Computed values

cubic NbMn2Al(110) surface (Fm-3m, cubic), 6.4 Å thick film
functional: PBE
net magnetization: 0.94 μB per atom

cubic ZnGeFe4O8 (F-43m, cubic)
functional: rSCAN
net magnetization: 1.29 μB per atom

ordered Hf0.5Ti0.5Si, (010) surface slab, approximately 10 Å thick, indexed in the ordered unit cell, with Nb on the outermost Hf sites
functional: RPBE
net magnetization: 0.08 μB per atom

cubic NbFeCoSi(110) surface (F-43m, cubic), 6.2 Å thick film
functional: PBEsol
net magnetization: 0.04 μB per atom

TaMnSi4 (C2/m), (100) surface, 11.7 Å film
functional: PBE
net magnetization: 0.20 μB per atom

tetragonal MnCuZn2 (P4/mmm, tetragonal)
functional: PBE
net magnetization: 0.68 μB per atom

HfTiV2O8 (P1)
functional: PBE+rVV10L
net magnetization: 0.17 μB per atom

hexagonal CoCu (P-6m2, hexagonal)
functional: PBEsol
net magnetization: 0.82 μB per atom